According to DFT (r2SCAN), gold cadmium aluminum telluride (AuCdAlTe3) (space group Cm) (remark: without LO-TO splitting) has an ω_max(Γ) of 322 cm⁻¹.
According to rVV10, Sn2H6Cl5SeTa (space group Cmc2_1) (remark: without LO-TO splitting) has an ω_max(Γ) of 1917 cm⁻¹.
At the hybrid DFT (HSE06) level, Ta4W5 (space group P-3m1) (remark: without LO-TO splitting) shows an ω_max(Γ) of 201 cm⁻¹.
At the PET-OMat-S (machine-learned potential) level, the Nb-Mn compound Nb4Mn (space group I4/m) (remark: without LO-TO splitting) shows an ω_max(Γ) of 241 cm⁻¹.
At the PET-OMat-S (machine-learned potential) level, the Mn-Fe compound MnFe7 (space group Im-3m) (remark: without LO-TO splitting) shows an ω_max(Γ) of 315 cm⁻¹.
At the DFT (r2SCAN) level, ordered Sr0.75Ca0.25S (space group P4/mmm) (remark: without LO-TO splitting) shows an ω_max(Γ) of 283 cm⁻¹.
At the hybrid DFT (HSE06) level, VPb (space group P213) (remark: without LO-TO splitting) shows an ω_max(Γ) of 263 cm⁻¹.
At the PET-OMAD-S (machine-learned potential) level, Ge2CuS3 (space group P-3m1) (remark: without LO-TO splitting) shows an ω_max(Γ) of 285 cm⁻¹.
At the MACE-MPA-0 (machine-learned potential) level, Sn3Ge3Se5Te (space group P3m1) (remark: without LO-TO splitting) shows an ω_max(Γ) of 184 cm⁻¹.
At the PET-OMat-S (machine-learned potential) level, LaYRe2CSi2 (space group Cm) (remark: without LO-TO splitting) shows an ω_max(Γ) of 816 cm⁻¹.
According to MACE-MPA-0 (machine-learned potential), the Mo-Pt-Co compound Mo3Pt4Co (space group Cmm2) (remark: without LO-TO splitting) has an ω_max(Γ) of 147 cm⁻¹.
According to rVV10, C2H6Br5SeTa (space group Cmc21) (remark: without LO-TO splitting) has an ω_max(Γ) of 3092 cm⁻¹.
According to hybrid DFT (HSE06), the Zr-Mo-Ga compound Zr4MoGa (space group P4/mcc) (remark: without LO-TO splitting) has an ω_max(Γ) of 230 cm⁻¹.
According to EAM (force field), the Co-Fe-Ni compound Co4Fe5Ni (space group P2/m) (remark: doubtful; without LO-TO splitting) has an ω_max(Γ) of 317 cm⁻¹.
At the DFT (PBEsol) level, V4NO (space group I4_1md) (remark: without LO-TO splitting) shows an ω_max(Γ) of 727 cm⁻¹.
At the MACE-MPA-0 (machine-learned potential) level, the Rh-In compound RhIn3 (space group Pnma) (remark: without LO-TO splitting) shows an ω_max(Γ) of 189 cm⁻¹.
At the N12 level, beryllium copper oxide (BeCu3O4) (space group P-43m) (remark: without LO-TO splitting) shows an ω_max(Γ) of 763 cm⁻¹.
According to DFT (LDA), AuAg4 (space group I4/m) (remark: without LO-TO splitting) has an ω_max(Γ) of 184 cm⁻¹.
According to MACE-MPA-0 (machine-learned potential), Ti9Cd3CN2 (space group P-3m1) (remark: without LO-TO splitting) has an ω_max(Γ) of 526 cm⁻¹.
At the SevenNet-0 (machine-learned potential) level, Zn3CdSi4As6Sb2 (space group P1) (remark: without LO-TO splitting) shows an ω_max(Γ) of 333 cm⁻¹.
At the PET-OMat-S (machine-learned potential) level, Ta2Mn4GeSi (space group P4/mmm) (remark: without LO-TO splitting) shows an ω_max(Γ) of 344 cm⁻¹.
At the MACE-MPA-0 (machine-learned potential) level, barium bismuth oxide (Ba2Bi2O7) (space group Imma) (remark: without LO-TO splitting) shows an ω_max(Γ) of 596 cm⁻¹.
At the DFT (PBEsol) level, barium iridium zinc selenide (Ba2IrZnSe6) (space group Fm-3m) (remark: without LO-TO splitting) shows an ω_max(Γ) of 244 cm⁻¹.
At the MACE-MPA-0 (machine-learned potential) level, the Cr-Rh-Au compound CrRhAu (space group P4/nmm) (remark: not the ground state; without LO-TO splitting) shows an ω_max(Γ) of 225 cm⁻¹.